DFT results

Q: What does vdW-DF-cx give for Al$_{8}$BaCa$_{3}$ in No. 156?
A: The near-Fermi-level density of states (DOS, window half-width ≈ 0.4 eV) is 0.498 states/eV per atom.

Task: estimate the DFT (PBEsol) result for a neutral Mg interstitial in SrMgZn in P31m (27-atom cell).
Answer: near-Fermi-level density of states (DOS, window half-width ≈ 0.4 eV) 0.710 states/eV per atom

Q: What does SCAN+rVV10 give for $\mathrm{Au_{Pt}}$ (site 2 of 3) in MoPt$_{5}$V$_{4}$ in No. 123 (10% Au)?
A: The near-Fermi-level density of states (DOS, window half-width ≈ 0.4 eV) is 0.659 states/eV per atom.

Task: estimate the r2SCAN+rVV10 result for Au$_{5}$Cr$_{3}$ in No. 65 (remark: not the ground state).
Answer: near-Fermi-level density of states (DOS, window half-width ≈ 0.4 eV) 0.580 states/eV per atom, electron spin polarization in an energy window around E$_{F}$ 44.28 % and highest spin moment of any atom 3.974 μB